DFT results

fluorite-type SnO<sub>2</sub> | MACE-MPA-0 (machine-learned potential) | shear modulus (Hill average) 72.04 GPa | Young's modulus (Hill average) 195.2 GPa | elastic constant C11 534.6 GPa | elastic constant C12 68.10 GPa | elastic constant C44 23.49 GPa | Poisson's ratio (Hill average) 0.354; vs experimental value: SnO2 (P42/mnm): Young's modulus 263 GPa (298 K), Poisson's ratio 0.291 (polycrystal, 293 K); SnO2 (cassiterite (rutile structure), P42/mnm): shear modulus 101.8 GPa (298 K, isotropic average)
Y<sub>2</sub>Ni<sub>2</sub>BiSb in #160 | DFT (PBEsol) | formation energy -0.84 eV/atom